First-principles data

Compound  Space group  System  Method  Remark  Result
InGa₂P₃  P4̄m2  neutral gallium-site vacancy (site 1 of 2), 24-atom cell  r2SCAN+D4  -  calculated gap between filled and empty levels 0.000 eV
CoTeBr  R3m  -  rVV10  -  volume 24.0 Å³ per atom
FeCo₃Al₂  P4/mmm  neutral aluminum antisite on the iron site, 24-atom cell  HSE06  -  density of states within about 0.4 eV of the Fermi level 0.197 states/eV per atom; spin polarisation near the Fermi level 20.58 %; net spin moment of the cell 17.73 μB; largest spin moment on one atom 3.260 μB
Ca₂Ir₃ZnGa₄  P4̄m2  mercury substituting for gallium (site 2 of 3), 1 in 16  HSE06  -  density of states within about 0.4 eV of the Fermi level 0.365 states/eV per atom
Bi2O2BrI  P4mm  sheet, 1 layer  HSEsol  doubtful  electron affinity 4.83 eV
SnGe2Si5  Pmm2  -  r2SCAN  -  calculated widest gap near the Fermi level 0.488 eV; calculated gap between filled and empty levels 0.488 eV
CrPS₃Te  -  sheet  HISS  -  calculated widest gap near the Fermi level 2.379 eV; calculated gap between filled and empty levels 2.379 eV; largest spin moment on one atom 3.052 μB
YAu2In  -  (11-20) film, about 9 Å thick (on the ordered crystal's own axes), with Pt for the outermost Au  BEEF-vdW  -  work function 4.09 eV
Y₂AgZn₄Al₃  C222  cadmium substituting for zinc (site 2 of 3), 1 in 12  PBEsol  doubtful  density of states within about 0.4 eV of the Fermi level 0.391 states/eV per atom
U₃Ru₂RhSn₃  P6̄  -  PET-OMat-S (machine-learned potential)  -  shear modulus (Hill average) 35.04 GPa; Young's modulus (Hill average) 96.17 GPa; highest zone-centre vibration of the computed cell 224.2 cm⁻¹; energy of mixing from URuSn and URhSn in the P31m structure 2.538 meV/atom; Poisson's ratio (Hill average) 0.372; longitudinal speed of sound in a polycrystal 3.768 km/s
Rb₂PoBr₆  I4/m  neutral bromine-site vacancy (3-fold site), 36-atom cell  PBEsol  -  calculated widest gap near the Fermi level 1.324 eV; calculated gap between filled and empty levels 0.456 eV
ScPd₂Sn  -  (10-10) film, about 12 Å thick (on the ordered crystal's own axes), with Ni for the outermost Pd  HSE06  -  density of states within about 0.2 eV of the Fermi level 0.382 states/eV per atom